Sr₄GeS₅ in No. 139; WC; volume per atom: 25.6 Å³ per atom
BaPdCuGa in R3m, -3% biaxial strain in the (0001) plane; TM; volume per atom: 21.9 Å³ per atom
FePtNi in No. 107; mBEEF; volume per atom: 12.5 Å³ per atom
YSc₂InN₄ in No. 47; TM; volume per atom: 12.6 Å³ per atom